First-principles data

According to HSE06, a neutral B vacancy in LuIr3B2 [P6/mmm] (36-atom cell, from the pure elements) (remark: doubtful: it includes the strain energy of another functional's geometry) has a ΔE_f of 0.7 eV.
At the r2SCAN level, a neutral Sc-on-Ga antisite (Sc_Ga) in GaCo2Sc3 [P4/mmm, #123] (relative to the pure elements, supercell of 24 atoms) (remark: doubtful) shows a ΔE_f of 2.2 eV.
According to r²SCAN+SOC, a neutral missing In atom (v_In) (next to 3 Ag and 6 In) in In2Ag3Au3 [P3m1, #156] (relative to the pure elements, supercell of 32 atoms) (remark: doubtful: it includes the strain energy of another functional's geometry) has a ΔE_f of -0.2 eV.
At the SevenNet-l3i5 (machine-learned potential) level, a neutral missing Ge atom (v_Ge) (6-fold site) in ZnCdGeO4 [Cm, #8] (relative to the pure elements, supercell of 28 atoms) shows a ΔE_f of 9.2 eV.
At the r2SCAN level, a neutral missing Te atom (v_Te) in AlGaBeTe4 [I-4, #82] (relative to the pure elements, supercell of 35 atoms) shows a ΔE_f of 2.6 eV.
At the r2SCAN level, a neutral missing C atom (v_C) in Ta4CN [C2/m, #12] (relative to the pure elements, supercell of 36 atoms) shows a ΔE_f of 2.6 eV.
According to HSE06, a neutral missing O atom (v_O) (site 4 of 4) in Ti2WNbO8 [Cmm2, #35] (relative to the pure elements, supercell of 24 atoms) (remark: doubtful: it includes the strain energy of another functional's geometry) has a ΔE_f of 5.7 eV.
At the r2SCAN level, a neutral Zn-on-Mg antisite (Zn_Mg) (site 1 of 2) in Zn8LaMg4 [C2/m, #12] (relative to the pure elements, supercell of 26 atoms) shows a ΔE_f of 0.1 eV.
According to PBEsol, a neutral missing Hf atom (v_Hf) (next to 3 C and 3 N) in Nb4Hf2CN5 [P3m1, #156] (relative to the pure elements, supercell of 48 atoms) has a ΔE_f of 4.5 eV.
At the r2SCAN level, a neutral missing Se atom (v_Se) in scandium monoselenide [P63/mmc, #194] (supercell size: 36 atoms, chemical potential limit: Sc-rich) (remark: doubtful: it includes the strain energy of another functional's geometry) shows a ΔE_f of 1.0 eV.
According to PET-OMat-S (machine-learned potential), a neutral Si-on-Pt antisite (Si_Pt) in PtCa2Si [R3m, #160] (relative to the pure elements, supercell of 28 atoms) has a ΔE_f of 1.4 eV.
According to HSE06, a neutral Pt-on-B antisite (Pt_B) in ordered Ba0.5Sr0.5Pt4B [P6/mmm, #191] (relative to the pure elements, supercell of 36 atoms) (remark: doubtful: it includes the strain energy of another functional's geometry) has a ΔE_f of 3.5 eV.